Simulation summary

Crystal, Space group, System, Method, Remark, Maximum zone-center phonon frequency (no LO-TO splitting) [cm-1]
2H delafossite AuAlO2, -, -, MACE-MPA-0 (machine-learned potential), without LO-TO splitting, 648
ordered Hg0.75Zn0.25Se0.5Te0.5, No. 38, -, Stillinger-Weber (force field), without LO-TO splitting, 292
Sr2AuP, R3m, -, DFT (PBEsol), without LO-TO splitting, 219
C4N6, No. 64, at p = 6 GPa, HSE06+D3(BJ), without LO-TO splitting, 2437
MnAu2, No. 139, -, HISS, without LO-TO splitting, 176
Ta2NbC2, No. 15, -, DFT (PBEsol), without LO-TO splitting, 710
CsLiWO4, No. 82, -, DFT (PBEsol), without LO-TO splitting, 953
K2AgSbO4, I-4, -, r2SCAN meta-GGA, without LO-TO splitting, 699